DFT results

Calculations on a Zn–Zn defect pair (ZnAl–ZnAl) in wurtzite AlN (charge q = 0, electron spin 1, symmetry ≈ Cs) with HSE06 (remark: sensitive to the k-mesh) yield a net spin on all the Al atoms of 0.01 electrons, a net spin on all the N atoms of 1.89 electrons and a net spin on all the Zn atoms of 0.10 electrons. Calculations on a Rh substitutional on Al (RhAl) in corundum (Al2O3) (q = -1, S = 1/2, approximately C1 symmetry) with PBEsol on HSE06 geometries yield a net spin on all the Al atoms of 0.01 electrons, a net spin on all the O atoms of 0.28 electrons and a net spin on all the Rh atoms of 0.72 electrons.